First-principles data

Calculations on P_S in tetragonal Ga2S2Te (I4_1md) (1 of 12 replaced) with PBEsol (remark: doubtful) yield a net spin magnetic moment per cell of 0.331 μB and a largest atomic spin magnetic moment of 0.054 μB.

With N12, we obtain for tetragonal Hf5Te4 (110) (I4/m) (d_slab = 15.0 Å) a vacuum work function of 3.15 eV.

Calculations on the (11-20) surface of Mg2CdHgTe4 (P3m1) (6.9 Å film) with PBEsol yield a specific surface energy of 0.28 J m-2.

Calculations on N_i^{×} in orthorhombic V5Ta5Si6 (Amm2) (32-site supercell) with r²SCAN+rVV10+SOC yield a density of states within about 0.4 eV of the Fermi energy of 0.573 states/eV per atom.

Calculations on Mn_Si in β-Y2Si2O7 (1 of 6 replaced) with HSE06 yield a substitution energy of 5.62 eV.

With PBEsol, we obtain for Cr_Nb in hexagonal AlNb2HfC2 (P6_3/mmc) (Cr doping level: 25%) a density of states within about 0.4 eV of the Fermi energy of 0.425 states/eV per atom, a degree of spin polarisation around EF of 16.41 %, a net spin magnetic moment per cell of 1.157 μB and a largest atomic spin magnetic moment of 1.123 μB.

Calculations on the (010) surface of orthorhombic Cu2GeSe3 (Imm2) (5.8 Å film) with LDA yield a specific surface energy of 0.50 J m-2.

Calculations on orthorhombic BiAg2SbO2S2 (Imma) with vdW-DF2 (remark: doubtful: it includes the strain energy of another functional's geometry) yield a ΔE_mix vs. P4/nmm AgBiOS and P4/nmm AgSbOS of -10.64 meV per atom.

Calculations on a neutral Ge-on-Ga antisite in Ga6Ge5 (R-3c) (44-atom cell, Ga-rich) with HSE06 (remark: doubtful: it includes the strain energy of another functional's geometry) yield an E_form of 0.74 eV.

Calculations on cubic PbZn3Se4 (Pm-3m) with MACE-MPA-0 (machine-learned potential) yield a bulk modulus K of 63 GPa.

With r²SCAN, we obtain for monoclinic SnSc5Te5 (100) (C2/m) (d_slab = 6.1 Å) a mean nearest-neighbour distance of 2.864 angstrom, a vertical distance between the film's topmost and bottommost nuclei of 4.516 angstrom and a minimum interatomic distance of 2.778 angstrom.

With SevenNet-0 (machine-learned potential), we obtain for Sn_In (site 1 of 4) in monoclinic Al3In4As6Sb (Cm) (1 of 12 replaced) a substitution energy of 0.48 eV.

Calculations on Tl_Al (site 3 of 3) in triclinic Al3GaInSb5 (P1) (1 of 9 replaced) with HSE06 yield a calculated largest gap near EF of 1.062 eV and a calculated HOMO-LUMO gap of 1.062 eV.

With HSEsol, we obtain for a (100) slab of IrRuBaAs2 (thickness: approx. 8 Å) a calculated band-gap energy of 0.00 eV.

With r²SCAN, we obtain for hexagonal Au2YMg (10-10) (P6_3/mmc) (d_slab = 8.0 Å) a vacuum work function of 3.81 eV.

Calculations on Pb substituting for Al in HfTiAl4 (F-43m) (1 in 32) with HSE06 yield a density of states within about 0.4 eV of the Fermi energy of 0.319 states/eV per atom.